| compound | space group | case | method | result |
|---|---|---|---|---|
| LiCaP | Pnma | H_i | the study of a defect in DD-RSH-CAM (with r2SCAN's lattice and size correction) | defect acceptor level above the VBM (DD-RSH-CAM) 1.01 eV; depth of the deepest CTL from the closest band edge (DD-RSH-CAM functional) 1.01 eV; EC − ED of interstitial hydrogen (DD-RSH-CAM) 1.25 eV; DD-RSH-CAM defect formation energy of the +1 hydrogen interstitial at the valence band edge (relative to gaseous H2) 0.55 eV |
| chalcopyrite copper aluminium disulphide | - | Mg_Al | the study of a defect in DD-RSH-CAM (with r2SCAN+rVV10's lattice and size correction) | defect acceptor level above the VBM (DD-RSH-CAM) 1.41 eV; depth of the deepest CTL from the closest band edge (DD-RSH-CAM functional) 1.41 eV |